According to DFT (PBEsol), the Ti-Au-In compound TiAuIn2 [P4/mmm] has a volume of 18.7 Å³/atom.
According to r2SCAN meta-GGA, the (101) face of Ir-Rh-Al compound IrRh4Al5 [P4/mmm] (11.7 Å slab) has a work function of 3.85 eV.
According to r2SCAN+rVV10, a neutral Ni vacancy (site 1 of 2) in TaNi6Ga [P-6m2] (24-atom cell) has a density of states within about 0.4 eV of the Fermi level of 0.599 states/eV per atom.
At the r2SCAN meta-GGA level, the (11-20) face of Pd-Ag compound Pd7Ag2 [P-31m] (9.6 Å slab) shows a work function of 4.84 eV.
According to r2SCAN+SOC, the (001) face of Mg-Rh-Ga compound Mg3RhGa2 [Immm] (7.7 Å slab) has a work function of 3.64 eV.
According to AK13, KAuCdSe2 (potassium gold cadmium selenide) [P-1] has a calculated widest gap near the Fermi level of 3.032 eV and a calculated gap between filled and empty levels of 3.032 eV.
At the PET-OMat-S (machine-learned potential) level, Na2PdH6 (sodium palladium hydride) [Fm-3m] (remark: without LO-TO splitting) shows a highest zone-center phonon of 1947 cm-1.
At the DFT (PBEsol) level, Pd2PtF9 [P321] shows a volume of 16.3 Å³/atom.